Computed values

Crystal	Symmetry	Functional	Remark	E_mix (ref. Ru3As2 and Os3As2, both P-3m1) [meV atom⁻¹]
Ru8OsAs6	R-3, #148	HSE06	doubtful: it includes the strain energy of another functional's geometry	0.058